| Compound | Symmetry | Case | Theory | Remark | Result | experiment |
|---|---|---|---|---|---|---|
| monoclinic Ag3Sc3Te2Se4 | C2/m, #12 | +2.25% [001]/[010] shear strain | PET-OMat-S (machine-learned potential) | - | ΔE vs. the undeformed cell 0.353 meV/atom; shearing stress 0.204 GPa | - |
| monoclinic Ge2SnTe4 | C2/m, #12 | - | DFT (LDA) | - | formation energy per atom -0.09 eV atom⁻¹ | - |
| monoclinic Mo2NbTe6 | C2/m, #12 | - | r2SCAN+rVV10 | - | formation energy per atom -0.33 eV atom⁻¹ | - |
| hexagonal Ru3Zr3GeSi2 | P-62m, #189 | - | SevenNet-0 (machine-learned potential) | without LO-TO splitting | ω_max(Γ) 321 cm⁻¹ | - |
| tetragonal SnCu8Ge | P422, #89 | -0.5% [110] uniaxial strain | mBEEF | - | calculated energy band gap 0.00 eV | - |
| PdTeO3 | P21/m | -1% biaxial strain in the (001) plane | rev-vdW-DF2 | - | median optical excitation energy 4.198 eV; ΔE vs. the undeformed cell 0.653 meV/atom; avg. in-plane stress (+ = tension) -0.524 GPa | - |
| tetragonal InAg6Sb | I4/mmm, #139 | - | hybrid DFT (HSE06) | - | average DOS within approximately ±0.2 eV of the Fermi level 0.197 states/eV per atom; Hill shear modulus 18.53 GPa; Young's modulus E in the Hill approximation 51.37 GPa; C11 114.4 GPa; C12 45.56 GPa; C13 63.88 GPa | - |
| orthorhombic C2N2Te3 | Pnma, #62 | at 0.5 GPa | rVV10 | - | atomic volume 24.7 A^3/atom | - |
| monoclinic WCa2SeO8 | P2/c, #13 | +2.25% [100] uniaxial strain, lateral dimensions fixed | hybrid DFT (HSE06) | - | calculated energy band gap 5.81 eV | - |
| cubic magnesium monoxide | Pm-3m, #221 | at 8 GPa | LMBJ | - | calculated direct band gap 6.354 eV | MgO (Fm-3m) at ambient pressure: band gap 7.7 eV (direct, optical) |
| Cd6S5Te | R3 | - | DFT (r2SCAN) | - | harmonic average of the effective mass of holes over crystal directions 0.409 m_e | - |
| hexagonal AuYO2 | P6_3/mmc, #194 | +3% [11-20] uniaxial strain, lateral dimensions fixed | AM05 | - | CBM effective mass 0.46 m_e | - |